First-principles data

Sc3GaO [C2/c] was studied in DFT-r2SCAN, where its ΔEf equals -1.55 eV per atom.